Calculated properties

We ran r²SCAN on KMg2F5 (space group P-62m) (remark: without LO-TO splitting) and found that its top zone-centre optical mode is 557 cm⁻¹.
When the (131) surface of LaCuGe2 (lanthanum copper germanide) (space group Cmcm, orthorhombic) is calculated with r²SCAN, the electron work function is 3.8 eV.
We ran PBEsol on Sr2Mg2Au intermetallic (space group Immm, orthorhombic) (wavelength: 350, thickness: 10) and found that its b* value is 8, its C* (CIE L*C*h) is 9, its total solar absorptance of a smooth, flat surface is 29 %, its daylight transmittance at a film thickness of 10 nm is 47 %, its bandwidth of hyperbolic dispersion is 0.00 eV and its polarised reflectance contrast ΔR at 350 nm is 15 points.
We ran PBEsol on YbRu2As2 (ytterbium ruthenium arsenide) (space group I4/mmm, tetragonal) and found that its room-temperature resistivity is 17 μΩ-cm.
We ran r2SCAN, averaged at 300 K on Ge6HBr5 (space group P3m1, trigonal) and found that its average effective mass of holes is 0.52 m_0.
We ran PBEsol on Hg2GeSe (space group P-3m1, trigonal) and found that its density ρ is 9.62 g/cm³ and its electronic density of states at the Fermi level N(E_F) is 0.22 per eV per atom.
We ran r2SCAN, of the electrons alone on AgScS2 (silver scandium sulfide) (space group R-3m, rhombohedral) and found that its refraction index is 2.816 and its double refraction is 0.128.
We ran r²SCAN on TaRu3H (tantalum ruthenium hydride) (space group Pm-3m, cubic) and found that its magnetic moment per atom is 0.0 μ_B/atom.